Calculated properties

r2SCAN meta-GGA run on Mo4CH2(130) slab in Pbam, #55 finished: specific surface energy = 2.69 J/m2
r2SCAN meta-GGA run on Fe5Si3(103) slab in P4/mmm, #123 finished: specific surface energy = 1.91 J/m2
r2SCAN meta-GGA run on Zr2AlN in P63/mmc, (20-21) surface finished: specific surface energy = 1.86 J/m2
r2SCAN meta-GGA run on niobium diarsenide(10-1) slab in C2/m, #12 finished: specific surface energy = 1.06 J/m2
r2SCAN meta-GGA run on NiCo5(01-12) slab in P-3m1, #164 finished: specific surface energy = 2.45 J/m2
r2SCAN meta-GGA run on BaSiP2O8(101) slab in C2/m, #12 finished: specific surface energy = 0.78 J/m2
r2SCAN meta-GGA run on NbZr2MgO3N3(0001) slab in R3, #146 (remark: may be polar) finished: specific surface energy = 1.55 J/m2
r2SCAN meta-GGA run on Cr4InAgSe8(100) slab in F-43m, #216 finished: specific surface energy = 0.52 J/m2
r2SCAN meta-GGA run on Al2CoCr(101) slab in P4/mmm, #123 finished: specific surface energy = 2.16 J/m2
r2SCAN meta-GGA run on Fe3MnSi4(01-12) slab in R3, #146 finished: specific surface energy = 1.91 J/m2
r2SCAN meta-GGA run on ZrMgLu3N5(201) slab in Cm, #8 finished: specific surface energy = 1.29 J/m2
r2SCAN meta-GGA run on LiK2CsGe2Si2(110) slab in Cmcm, #63 finished: specific surface energy = 0.27 J/m2